First-principles data

compound	space group	system	theory	remark	result	experiment
zinc-blende AlP	F-43m	(110) surface, 9.7 Å film	LDA	-	ionisation energy 5.78 eV	-
ordered BaZr₀.₅Ti₀.₅O₃	Fm-3m, #225	Pb-for-Ba substitution, 1 of 8 replaced	PBE	-	substitution energy E_sub 4.04 eV	-
(100)-oriented wurtzite-derived magnesium germanium nitride surface	-	d_slab = 11.1 Å	HSE06@PBE	-	E_vac − E_CBM 3.25 eV	-
ZnGe2SiTe2	R3m	-	PBE+D3(BJ)	-	unit cell dimension a 4.056 angstrom; lattice constant c 32.94 angstrom	-
(10-10)-oriented InGaBiI surface	P6₃mc, #186	d_slab = 8.8 Å	PBE+D3	doubtful	near-Fermi-level density of states (DOS, window half-width ≈ 0.2 eV) 0.092 states/eV per atom	-
GeBi₂Te₄	-	neutral Te antisite on the Bi site in a sheet, +1% in-plane biaxial strain, 28-atom supercell	PBEsol	doubtful: the moment doesn't fit the electron count, so bands are partly filled on this k-mesh	M_tot per cell 0.556 μB; max. atomic spin moment ms 0.134 μB	-
WV2MoO10	P-4	sheet, 1 layer	PBE	-	magnetic moment 0.14 Bohr magnetons per atom	-
(010)-oriented TiIrSi₂ surface	Pmc2₁, #26	d_slab = 13.9 Å	vdW-DF-cx	-	electron work function 4.57 eV	-
(010)-oriented ordered LiGa₀.₅Al₀.₅O₂ surface	C2/m, #12	d_slab = 7.1 Å	revPBE+D3(BJ)	-	calculated smallest direct gap 2.537 eV	-
NaSb	P21/c	(001) surface, 11.2 Å film	PBE	-	ionisation energy 3.50 eV	-
(11-20)-oriented trigonal barium silicide surface	-	d_slab = 8.1 Å	PET-OMat-S (machine-learned potential)	-	specific surface energy 0.45 J m⁻²	-
ordered W₀.₇₅Mo₀.₂₅O₃	Pmm2, #25	Ta-for-W substitution (site 1 of 2), 1 of 6 replaced	LDA+U	-	calculated widest DOS gap near the Fermi level EF 0.695 eV; calculated energy gap between occupied and unoccupied states 0.000 eV	-
Zr₃CN	R-3, #148	-	PBEsol	-	formation energy per atom -1.15 eV per atom	-
(010)-oriented tantalum(V) oxide surface	Cmmm, #65	d_slab = 19.7 Å	RPBE	-	specific surface energy 0.48 J m⁻²	-
(001)-oriented B19 MoIr surface	-	d_slab = 19.2 Å	PET-OMAD-S (machine-learned potential)	-	specific surface energy 2.65 J m⁻²	-
(010)-oriented AlB₂P₂As surface	Imm2, #44	d_slab = 3.4 Å	PBEsol	-	specific surface energy 0.79 J m⁻²	-
SnPtS2Se2	Pm	sheet, 2 layers	PBE+D3(BJ)	-	calculated smallest direct gap 1.082 eV	-
(100)-oriented ZrVSi surface	P4/nmm, #129	d_slab = 9.2 Å	LDA	doubtful: it includes the strain energy of another functional's geometry	specific surface energy 2.78 J m⁻²	-
TaAg₄W₃	Im-3m, #229	-	EAM (force field)	doubtful: the cell and its end members may not have kept one structure	formation energy referenced to the Im-3m phases of Ta₅W₃ and Ag₅W₃ 198.3 meV/atom	-
anatase-type ZrO2	I41/amd	-	PBEsol	-	calculated Eg 3.84 eV	ZrO2 (phase not stated): band gap = 5.8 eV (indirect)
(11-20)-oriented ordered Mg₀.₅Zn₀.₅Se surface	P3m1, #156	d_slab = 6.1 Å	HSE06@PBE	-	calculated Eg 3.46 eV	-
(11-20)-oriented AuFeSe₂ surface	R3m, #160	d_slab = 8.2 Å	PBE	doubtful: the cells may differ in a second way, such as a distortion that only some of them made, so their differences needn't come from the stated change	specific surface energy -0.01 J m⁻²	-
tungsten digermanide	I4/mmm, #139	neutral vacancy on the Ge sublattice, 48 atoms/cell	PBEsol	-	near-Fermi-level density of states (DOS, window half-width ≈ 0.4 eV) 0.305 states/eV per atom	-
monoclinic hafnium dioxide	P2₁/c, #14	neutral O self-interstitial, 24 atoms/cell	HSE06@PBE	-	calculated widest DOS gap near the Fermi level EF 5.635 eV; calculated energy gap between occupied and unoccupied states 5.635 eV	undoped HfO2 (monoclinic, P21/c): band gap = 5.8 eV
MoReSe₄	Pmma, #51	2D sheet, layer count 1	PBE+D3(BJ)	-	average distance from each atom to its closest neighbor 2.515 angstrom; z_max − z_min of the atomic positions 3.608 angstrom; unit cell dimension a 3.203 angstrom; length of lattice vector b 5.708 angstrom	-
Li₂CoCl₄	Cmmm, #65	Sb-for-Co substitution, 1 of 4 replaced	r²SCAN	-	M_tot per cell 8 μB; max. atomic spin moment ms 2.409 μB	-
Zr₂As₃Se	P4mm, #99	neutral H interstitial, 24 atoms/cell	SCAN	-	near-Fermi-level density of states (DOS, window half-width ≈ 0.4 eV) 0.220 states/eV per atom	-
Ag2O	P42/nnm	under +1.5% of biaxial strain in the (001) plane	PBEsol	-	calculated energy gap between occupied and unoccupied states 0.000 eV	-
Sn	P63/mmc	(0001) surface, 22.6 Å film, hydrogen-capped	r²SCAN	-	E_vac − E_CBM 4.51 eV	-
ordered Hf₀.₅Ti₀.₅Se₂	C2/m, #12	2D sheet, layer count 1	r²SCAN	-	E_vac − E_CBM 5.39 eV	-
rock salt indium(III) phosphide	-	-	PBEsol	doubtful	near-Fermi-level density of states (DOS, window half-width ≈ 0.4 eV) 0.493 states/eV per atom	-
hexagonal nickel(II) selenide	-	Co-for-Ni substitution, 1 of 16 replaced	PBEsol	-	unit cell dimension a 3.643 angstrom; lattice constant c 5.109 angstrom; average distance from the dopant site to its 8 nearest neighbors 2.464 angstrom; volumetric strain based on volume per atom -0.333 %	-